Computed values

compound; symmetry; case; functional; theoretical maximum gap around the Fermi energy [eV]; theoretical energy gap between occupied and unoccupied states [eV]
InGa2As2Sb; I-4m2; Mg substituting for Ga, 1 in 10; HSE06; 0.402; 0.000